DFT results

## beta-gallium(III) oxide (C2/m), Sn$_{Ga}$-Fe$_{Ga}$, charge +1, spin 5/2, on the Ga site with 6 O at a mean 2.00 Å and the Ga site with 6 O at a mean 2.00 Å, about C1 symmetry, nucleus: O with 2 Ga at 1.84 to 1.95 Å and 1 Fe at 1.93 Å, 1.93 Å from the atom with the most spin
PBEsol on HSE06 geometries results
a$_{iso}$(¹⁷O): -13.1 MHz
¹⁷O anisotropic hfi parameter (A∥ − a)/2: -2.16 MHz
e²qQ/h for ¹⁷O: 3.78 MHz
spin density integrated over the atom's Voronoi cell: 0.199 electrons

## rock-salt magnesia, Os$_{Mg}$ center, charge -1, spin 1/2, about D4h symmetry, nucleus: O with 5 Mg at 1.90 to 2.07 Å and 1 Os at 2.43 Å, 2.43 Å from the atom with the most spin, mean of 2 alike
DD-PBE0 on HSE06 geometries results
a$_{iso}$(¹⁷O): -142 MHz
¹⁷O anisotropic hfi parameter (A∥ − a)/2: -16.3 MHz
e²qQ/h for ¹⁷O: -0.23 MHz
spin density integrated over the atom's Voronoi cell: 0.116 electrons

## α-aluminum oxide (R-3c), Vac$_{O}$-Hf$_{Al}$, charge -1, spin 1, about C1 symmetry, nucleus: O with 4 Al at 1.85 to 2.08 Å, 3.24 Å from the atom with the most spin
PBEsol on HSE06 geometries results
remark: the ground state is unsure
a$_{iso}$(¹⁷O): -19.5 MHz
¹⁷O anisotropic hfi parameter (A∥ − a)/2: -2.89 MHz
e²qQ/h for ¹⁷O: 2.11 MHz
spin density integrated over the atom's Voronoi cell: 0.058 electrons

## monoclinic zirconium dioxide (P2$_{1}$/c), N$_{O}$-Al$_{Zr}$, charge -1, spin 1/2, on the O site with 3 Zr at a mean 2.09 Å, about C1 symmetry, nucleus: O with 1 Al at 1.86 Å and 2 Zr at 2.02 to 2.14 Å, 2.76 Å from the atom with the most spin
HSE06 results
remark: this charge is never the stable one
a$_{iso}$(¹⁷O): -5.79 MHz
¹⁷O anisotropic hfi parameter (A∥ − a)/2: -2.58 MHz
e²qQ/h for ¹⁷O: -0.97 MHz
asymmetry parameter η: 0.72
spin density integrated over the atom's Voronoi cell: 0.015 electrons
integrated s spin density inside the atomic PAW sphere: 0.001 electrons

## hafnium orthosilicate (I4$_{1}$/amd), Sn$_{Hf}$ center, charge +1, spin 1/2, about C1 symmetry, nucleus: O with 1 Si at 1.61 Å, 1 Sn at 2.22 Å and 1 Hf at 2.26 Å, 2.52 Å from the atom with the most spin
PBEsol on HSE06 geometries results
a$_{iso}$(¹⁷O): -1.83 MHz
¹⁷O anisotropic hfi parameter (A∥ − a)/2: -7.55 MHz
e²qQ/h for ¹⁷O: 4.23 MHz
spin density integrated over the atom's Voronoi cell: 0.046 electrons

## hexagonal boron nitride, O$_{N}$-N$_{B}$, at the measured lattice, charge 0, spin 1/2, about Cs symmetry, nucleus: O with 2 B at 1.37 Å, part of the defect, 2.3 Å from the atom with the most spin
r²SCAN on HSE06 geometries results
remark: in a test radical the isotropic part was over 25% off the all-electron value
a$_{iso}$(¹⁷O): -26.5 MHz
¹⁷O anisotropic hfi parameter (A∥ − a)/2: -4.91 MHz

## baddeleyite-type hafnia, Vac$_{O}$-Ba$_{Hf}$, charge +1, spin 1/2, on the O site with 3 Hf at a mean 2.08 Å, about C1 symmetry, nucleus: O with 2 Hf at 2.07 to 2.25 Å, 1 O at 2.31 Å and 1 Ba at 2.42 Å, with the most spin
r²SCAN on HSE06 geometries results
remark: this charge is never the stable one; in a test radical the isotropic part was over 25% off the all-electron value
a$_{iso}$(¹⁷O): -90.0 MHz
¹⁷O anisotropic hfi parameter (A∥ − a)/2: -97.8 MHz

## quartz-type germania, F$_{O}$-F$_{O}$, charge +1, spin 1/2, about C1 symmetry, nucleus: O with 2 Ge at 1.75 Å, 1.75 Å from the atom with the most spin
HSE06 results
remark: this charge is never the stable one
a$_{iso}$(¹⁷O): -75.9 MHz
¹⁷O anisotropic hfi parameter (A∥ − a)/2: -13.8 MHz
e²qQ/h for ¹⁷O: -7.36 MHz
asymmetry parameter η: 0.73
spin density integrated over the atom's Voronoi cell: 0.082 electrons
integrated s spin density inside the atomic PAW sphere: 0.009 electrons